Computed values

* HfTiCr6C4N4 in P-1: HSE06 energy of formation 0.0 eV/atom
* Au4Si (gold silicide) in I-42m: MS0 (remark: doubtful: it includes the strain energy of another functional's geometry) energy of formation 0.0 eV/atom
* CdSiP2 in I-42d: r2SCAN energy of formation -0.3 eV/atom; vs expt.: formation enthalpy -108.8 kJ/mol
* CoPS in Pmn21: PBEsol energy of formation -0.7 eV/atom
* NbAuSe2 (niobium gold selenide) in P63/mmc: vdW-DF3-opt2 (remark: doubtful: it includes the strain energy of another functional's geometry) energy of formation -0.6 eV/atom
* Nb-Pd compound NbPd2 in I4/mmm: optB88-vdW (remark: doubtful: it includes the strain energy of another functional's geometry) energy of formation -0.4 eV/atom
* Hg8SeS3Te4 in C2: optPBE-vdW energy of formation -0.1 eV/atom
* AsSBr in P21/m: PET-OMAD-S+D3(BJ) (machine-learned potential) energy of formation -0.5 eV/atom
* Mg5Ta4 in I4/mmm: r2SCAN energy of formation 0.2 eV/atom
* La-Rh-Sn compound LaRh4Sn6 in I-42m: r2SCAN+SOC (remark: doubtful: it includes the strain energy of another functional's geometry) energy of formation -0.6 eV/atom
* Y-Cu-Al-Ga compound Y2Cu3AlGa in Cm: LDA energy of formation -0.4 eV/atom
* Au-Ga-Sn-Pb compound Au5Ga2SnPb in Cm: r2SCAN energy of formation -0.1 eV/atom